{"compound": "CaN6", "space_group": "P21/m", "method": "DFT (PBEsol)", "average nearest-neighbor distance at the 9-coordinate Ca site [angstrom]": 2.664}